Calculated properties

compound  space group  functional  result
HoRu2SiC  Cmcm, #63  DFT-r2SCAN  N(E_F) 0.44 per eV per atom
calcium tin phosphide Ca2SnP  Cmcm, #63  r2SCAN+rVV10  imaginary part of the interband dielectric function at 3 eV 7.9; imaginary part of the interband dielectric function at 5 eV 4.7
La-Rh-Bi compound LaRh2Bi  R-3m, #166  DFT-r2SCAN  L* (CIELAB colour) 74; color coordinate a* 0.00; color parameter b* -1; colour coordinate C* (CIELAB) 1
SrFeGa3  Pm-3m  DFT-r2SCAN  imaginary part of the interband dielectric function at 0.5 eV 11; imaginary part of the interband dielectric function at 0.75 eV 22; imaginary part of the interband dielectric function at 1 eV 15; imaginary part of the interband dielectric function at 1.25 eV 16; imaginary part of the interband dielectric function at 1.5 eV 30; imaginary part of the interband dielectric function at 2 eV 25